## C8H10N2 [P21/c]
r2SCAN+D3(BJ) results
shortest C–neighbor distance in the first coordination shell: 1.091 Å
maximum first-shell bond length around carbon: 1.155 Å

## C7H8N4Te [P21]
HSE06+D3 results
shortest C–neighbor distance in the first coordination shell: 1.080 Å
maximum first-shell bond length around carbon: 1.417 Å

## C2H8N2 [P21/c]
HSE06+D3 results
shortest C–neighbor distance in the first coordination shell: 1.094 Å
maximum first-shell bond length around carbon: 1.095 Å

## C4H5F2NO2 [P21/c]
r2SCAN+D3(BJ) results
shortest C–neighbor distance in the first coordination shell: 1.087 Å
maximum first-shell bond length around carbon: 1.506 Å

## Y2Cr2C3 [C2/m]
r²SCAN results
shortest C–neighbor distance in the first coordination shell: 1.880 Å
maximum first-shell bond length around carbon: 1.978 Å